First-principles data

| Crystal | Symmetry | Functional | r2SCAN band gap without spin-orbit coupling [eV] |
|---|---|---|---|
| cubic Cs₄CaU₃O₁₂ | Im3̄m, cubic | r²SCAN | 2.13 |
| tetragonal AgCd₂InSe₄ | I4̄2m, tetragonal | r²SCAN | 0.69 |